Calculated properties

Calculations on MgScB (P$\bar{3}$m1, No. 164) with r2SCAN yield a compression modulus of 78 GPa. With r2SCAN+rVV10, we obtain for SmCsS$_{2}$ (R$\bar{3}$m, No. 166) a compression modulus of 46 GPa. Calculations on C15 W$_{2}$Zr with PBE yield a compression modulus of 213 GPa. With r2SCAN, we obtain for Sc$_{3}$LiC$_{4}$ (Immm, No. 71) a compression modulus of 138 GPa. With r2SCAN, we obtain for EuRhSn2 (Cmcm) a compression modulus of 69 GPa. With r2SCAN, we obtain for InNi$_{2}$Zr$_{2}$ (P4/mbm, No. 127) a compression modulus of 139 GPa. Calculations on AuRbO$_{3}$ (Pm$\bar{3}$m, No. 221) (no spin) with r2SCAN yield a compression modulus of 119 GPa. With r2SCAN, we obtain for BaRh6B4 (P6/mmm) (no spin) a compression modulus of 188 GPa. With r2SCAN, we obtain for ZrBe$_{3}$S$_{4}$ (P3m1, No. 156) a compression modulus of 104 GPa. With r2SCAN, we obtain for CsNO$_{3}$ (Pmmn, No. 59) a compression modulus of 20 GPa. In experiments on CsNO3 (P31), the bulk modulus is 19.2 GPa. With r2SCAN+rVV10, we obtain for SnHgAg$_{2}$Se$_{4}$ (Pmn2$_{1}$, No. 31) a compression modulus of 45 GPa. Calculations on Ir$_{4}$Ru$_{3}$Fe (Cmmm, No. 65) with PBE yield a compression modulus of 301 GPa. With r2SCAN, we obtain for Al$_{2}$OsNi (I4/mmm, No. 139) a compression modulus of 212 GPa. Calculations on AlNiSc (P4$_{1}$22, No. 91) with r2SCAN yield a compression modulus of 122 GPa. With r2SCAN, we obtain for stannite ZnCu$_{2}$GeS$_{4}$ a compression modulus of 83 GPa. Calculations on beta-NaBH$_{4}$ (P4$_{2}$/nmc, No. 137) with PBE yield a compression modulus of 19 GPa. In the lab, it shows a bulk modulus of 22.2 GPa (tetragonal). Calculations on Zn$_{2}$B$_{2}$O$_{5}$ (P$\bar{1}$, No. 2) with r2SCAN yield a compression modulus of 136 GPa. Calculations on PbTlBr$_{3}$ (R$\bar{3}$, No. 148) with r2SCAN+rVV10 yield a compression modulus of 13 GPa. With r2SCAN, we obtain for IrOsB$_{2}$ (P$\bar{6}$m2, No. 187) a compression modulus of 350 GPa. With r2SCAN, we obtain for Ni$_{4}$CeB (P6/mmm, No. 191) (no spin) a compression modulus of 174 GPa. Calculations on Ru$_{2}$GdSi$_{2}$ (I4/mmm, No. 139) with r2SCAN yield a compression modulus of 155 GPa. With PBE, we obtain for Rh$_{3}$ZrLu$_{2}$ (P$\bar{3}$m1, No. 164) a compression modulus of 133 GPa. Calculations on Co$_{4}$LuB$_{4}$ (P4$_{2}$/nmc, No. 137) (no spin) with r2SCAN yield a compression modulus of 251 GPa. Calculations on Nb$_{2}$CN (R3m, No. 160) with r2SCAN yield a compression modulus of 308 GPa. With r2SCAN, we obtain for YHf4TaGa4 (P4/m) a compression modulus of 119 GPa. Calculations on HoPt₂Ge₂ (holmium platinum germanide) (P2₁/c) with PBE yield a compression modulus of 131 GPa. With r2SCAN+rVV10, we obtain for Tl2In4O7 (P-3) a compression modulus of 97 GPa. Calculations on Rb2In3 (I4/mmm) with r2SCAN yield a compression modulus of 19 GPa. Calculations on Th$_{2}$HgN$_{2}$S$_{2}$ (C2/m, No. 12) with r2SCAN+rVV10 yield a compression modulus of 83 GPa. Calculations on TaAl2 (P6/mmm) with r2SCAN yield a compression modulus of 150 GPa. Calculations on Co$_{2}$ZnSe$_{4}$ (Fd$\bar{3}$m, No. 227) with r2SCAN yield a compression modulus of 95 GPa. With r2SCAN+rVV10, we obtain for Zn$_{4}$Cs$_{3}$Sb$_{5}$O$_{18}$ (C2/m, No. 12) a compression modulus of 56 GPa.